We ran DFT-PBE on Mg<sub>2</sub>SrN<sub>2</sub> (P-3m1) and found that its lowest zone-center optical phonon frequency (negative if imaginary) is 133.0 cm⁻¹. When Sn<sub>2</sub>GeSiO<sub>8</sub> (P2/m) (-2% biaxial strain in the (001) plane) is calculated with DFT-PBEsol, the lowest zone-center optical phonon frequency (negative if imaginary) is 126.1 cm⁻¹, the average electronic part of the relative permittivity is 4.247 and the orientationally averaged refractive index in the long-wavelength limit is 2.061. We ran MACE-MPA-0 (machine-learned potential) on MoNbN<sub>2</sub> (P-3m1) and found that its lowest zone-center optical phonon frequency (negative if imaginary) is -86.83 cm⁻¹. When AlBN<sub>2</sub> (P3m1) is calculated with DFT-PBE, the lowest zone-center optical phonon frequency (negative if imaginary) is 308.3 cm⁻¹. When a two-dimensional structure of BN (+0.75% biaxial strain in its plane) is calculated with Tersoff (force field), the lowest zone-center optical phonon frequency (negative if imaginary) is 887.3 cm⁻¹. When NiAs-type TiAs (+1.6% biaxial strain in the (0001) plane, other dimensions held) is calculated with DFT-PBE, the lowest zone-center optical phonon frequency (negative if imaginary) is 178.1 cm⁻¹. When a two-dimensional structure of ordered InTe<sub>0.5</sub>Se<sub>0.5</sub> is calculated with PET-OMat-S (machine-learned potential), the lowest zone-center optical phonon frequency (negative if imaginary) is 33.42 cm⁻¹. When V<sub>5</sub>HfCN<sub>5</sub> (P3m1) is calculated with MACE-MPA-0 (machine-learned potential), the lowest zone-center optical phonon frequency (negative if imaginary) is 66.72 cm⁻¹.